bare Co(0001), HfI4 adsorbed, 0.84 nm² cell; optB88-vdW//r2SCAN+rVV10 (remark: not checked against measurements); molecular adsorption energy (negative if bound) -3.86 eV
bare copper(111), tetraisopropoxohafnium adsorbed on a full inhibitor layer of aniline (bound by aniline → C6H6N* + ½ H2; 5.4 per nm²), less one molecule per cell,, 1.48 nm² of surface per supercell; r2SCAN+rVV10 (remark: not checked against measurements); molecular adsorption energy (negative if bound) -0.87 eV
bare tungsten(110), MoCl5 adsorbed on a full inhibitor layer of acetylacetone (enol) (bound by Hacac → C5H7O2* + ½ H2; 2.7 per nm²), less one molecule per cell,, 1.48 nm² of surface per supercell; r2SCAN+rVV10 (remark: not checked against measurements); molecular adsorption energy (negative if bound) -6.77 eV
amorphous SiO2 with 4.1 OH per nm², carrying the product of Ru(chd)(CO)3 → Ru(chd)(CO)2* + CO, H2 adsorbed, 1.45 nm² cell; ωB97M-V//r2SCAN+rVV10 (remark: not checked against measurements; one patch of a glass that a learned potential made; the precursor's own reaction is doubtful; the slab has a lower form); molecular adsorption energy (negative if bound) -0.03 eV
bare TiN(100), SiH2I2 adsorbed on a full inhibitor layer of aniline (bound by aniline → C6H6N* + ½ H2; 4.5 per nm²), less one molecule per cell,, 1.78 nm² cell; r2SCAN+rVV10 (remark: not checked against measurements); molecular adsorption energy (negative if bound) -0.77 eV
bare platinum(111), H2 adsorbed, 1.07 nm² of surface per supercell; r2SCAN+rVV10 (remark: its electronic state is in doubt); molecular adsorption energy (negative if bound) -0.08 eV
hydroxylated m-HfO₂(1̄11) (2.3 terminal OH/nm², 2.3 bridging OH/nm²), MoO2Cl2 adsorbed, 1.31 nm² of surface per supercell; r2SCAN+rVV10 (remark: not checked against measurements); molecular adsorption energy (negative if bound) -2.40 eV
bare molybdenum(110), HCOOH adsorbed, 1.12 nm² of surface per supercell; rev-vdW-DF2//r2SCAN+rVV10 (remark: this method missed its lab check on desorption); molecular adsorption energy (negative if bound) -1.69 eV
2×1 reconstruction of Si(100) with one OH and one H coadsorbed on each dimer and OH at the same end of every dimer in a row, bis(ethylcyclopentadienyl)ruthenium adsorbed on a full inhibitor layer of (dimethylamino)trimethylsilane (bound by SiMe3(NMe2) + H* → SiC3H9* + C2H7N; 3.4 per nm²), 1.18 nm² of surface per supercell; HSE06-D3(BJ)//r2SCAN+rVV10 (remark: not checked against measurements; crowded by its periodic images); molecular adsorption energy (negative if bound) -0.68 eV
Cu₂O(100) with 5.6×10¹⁴ cm⁻² bridging OH (copper native oxide model), HfCl4 adsorbed on a full inhibitor layer of bis(dimethylamino)dimethylsilane (bound by SiMe2(NMe2)2 + H* → SiC4H12N* + C2H7N; 1.4 per nm²), 1.43 nm² of surface per supercell; optB88-vdW//r2SCAN+rVV10 (remark: not checked against measurements); molecular adsorption energy (negative if bound) -1.44 eV
amorphous Si3N4 with 4.3 NH2 and 4.3 NH per nm², carrying the product of N-H* + Ru(EtCp)(dmpd) → N-Ru(EtCp)* + Hdmpd, H2 adsorbed, 1.16 nm² of surface per supercell; r2SCAN+rVV10 (remark: not checked against measurements; includes a rearrangement of the surface; one patch of a glass that a learned potential made; the precursor's own reaction is doubtful; the reference surface relaxed to a lower form; the slab has a lower form); molecular adsorption energy (negative if bound) -0.30 eV
amorphous TiO₂ surface bearing 4.1 OH groups per nm², tricarbonyl(trimethylenemethane)ruthenium adsorbed on a full inhibitor layer of acetylacetone (enol) (bound by Hacac + OH* → C5H7O2* + H2O; 2.0 per nm²), 1.46 nm² of surface per supercell; r2SCAN+rVV10 (remark: not checked against measurements; one patch of a glass that a learned potential made); molecular adsorption energy (negative if bound) -0.84 eV
amorphous Al₂O₃ surface bearing 7.2 OH groups per nm², tetrakis(dimethylamido)molybdenum adsorbed on a full inhibitor layer of acetylacetone (enol) (bound by Hacac + OH* → C5H7O2* + H2O; 3.6 per nm²), less one molecule per cell,, 1.11 nm² of surface per supercell; rev-vdW-DF2//r2SCAN+rVV10 (remark: not checked against measurements; one patch of a glass that a learned potential made; the slab has a lower form); molecular adsorption energy (negative if bound) -0.62 eV
amorphous WO3 with 4.1 OH per nm² (a model of tungsten's native oxide), Mo(C6H6)2 adsorbed, 1.46 nm² cell; r2SCAN+rVV10 (remark: not checked against measurements; a structure isn't fully relaxed; an electron probably moves on adsorption; may be too low, as electrons probably enter the slab's coarsely sampled conduction band; one patch of a glass that a learned potential made; the adsorbed molecule is an ion); molecular adsorption energy (negative if bound) -1.50 eV
bare C54-TiSi2(001), tetrakis(dimethylamido)hafnium adsorbed on a full inhibitor layer of pyridine (bound by pyridine → C5H4N* + H*; 3.8 per nm²), less one molecule per cell,, 1.57 nm² cell; optB88-vdW//r2SCAN+rVV10 (remark: not checked against measurements; the slab has a lower form); molecular adsorption energy (negative if bound) -1.17 eV
(3 NH₂ + 1 NH₃) per 4 top Al atoms on AlN(0001), butylphosphonic acid adsorbed, 1.00 nm² of surface per supercell; optB88-vdW//r2SCAN+rVV10 (remark: not checked against measurements; the polar slab has an unscreened field); molecular adsorption energy (negative if bound) -1.06 eV